{"formula": "Cs2 Na1 O12 Pu3", "sg": "R-3m, no. 166", "xc": "r2SCAN+U", "formation energy from the elements [eV per atom]": -2.31}
{"formula": "Ca4 Mg1 N8 Nb3", "sg": "R-3m, no. 166", "xc": "r²SCAN", "Re ε_r at 633 nm wavelength": 8.5, "dielectric loss factor ε″ at 633 nm wavelength": 2.8}